Crystal	Symmetry	System	Method	Remark	a$_{iso}$(²⁷Al) [MHz]	²⁷Al anisotropic hyperfine constant b (A∥ = a + 2b) [MHz]
wurtzite AlN	-	substitutional antimony on the nitrogen site, charge -1, spin 1/2, about Cs symmetry, nucleus: Al with 4 N at 1.86 to 1.93 Å and 1 Al at 2.63 Å, 2.63 Å from the atom with the most spin, mean of 2 alike	hybrid DFT (HSE06)	the isotropic part lacks core polarization	8.91	8.65
α-Al$_2$O$_3$	-	defect pair of substitutional chlorine on the oxygen site and substitutional zirconium on the aluminum site, charge 0, spin 1, about C1 symmetry, nucleus: Al with 6 O at 1.82 to 2.00 Å, 3.72 Å from the atom with the most spin	PBEsol on HSE06 geometries	the ground state is unsure; the isotropic part lacks core polarization	15.5	0.58
rutile GeO$_2$	-	defect pair of substitutional aluminum on the germanium site and substitutional aluminum on the germanium site, charge -1, spin 1/2, about Cs symmetry, nucleus: Al with 6 O at 1.84 to 1.97 Å, part of the defect, 1.97 Å from the atom with the most spin	PBEsol on HSE06 geometries	the isotropic part lacks core polarization	-11.2	0.40
Si2N2O	Cmc21	Al on Si's site next to N on O's site, charge 0, spin 1, about C1 symmetry, nucleus: Al with 4 N at 1.78 to 1.88 Å, part of the defect, 1.88 Å from the atom with the most spin	hybrid DFT (HSE06)	the isotropic part lacks core polarization	-19.9	1.14
ordered Hf$_{0.5}$Zr$_{0.5}$O$_2$	No. 7	defect pair of substitutional aluminum on the hafnium site and substitutional carbon on the oxygen site, polar orthorhombic phase, Hf and Zr in alternate (001) planes, charge 0, spin 1/2, on the O site with 2 Hf and 1 Zr at a mean 2.11 Å, about C1 symmetry, nucleus: Al with 3 O at 1.77 to 1.85 Å and 1 C at 1.93 Å, part of the defect, 1.93 Å from the atom with the most spin	hybrid DFT (HSE06)	the isotropic part lacks core polarization	-48.6	1.85
hexagonal La$_2$O$_3$	-	defect pair of substitutional aluminum on the lanthanum site and an oxygen-site vacancy, charge +1, spin 1/2, on the O site with 6 La at a mean 2.73 Å, about Cs symmetry, nucleus: Al with 4 O at 1.80 to 1.81 Å, part of the defect, 6.01 Å from the atom with the most spin	DD-PBE0 on HSE06 geometries	the isotropic part lacks core polarization	-2.30	0.29
low quartz (SiO$_2$)	-	defect pair of substitutional aluminum on the silicon site and substitutional hafnium on the silicon site, charge 0, spin 1/2, about C1 symmetry, nucleus: Al with 4 O at 1.68 to 1.79 Å, part of the defect, 1.79 Å from the atom with the most spin	DD-PBE0 on HSE06 geometries	HSE06, which gave the structure, may spread the hole too far; the isotropic part lacks core polarization	-29.3	0.95
alpha-GaN	-	defect pair of substitutional aluminum on the gallium site and fluorine in an interstitial position, charge 0, spin 1/2, about Cs symmetry, nucleus: Al with 1 F at 1.72 Å and 3 N at 1.87 to 1.88 Å, part of the defect, 3.11 Å from the atom with the most spin	r2SCAN on HSE06 geometries	this charge is never the stable one; the isotropic part lacks core polarization	-2.38	0.62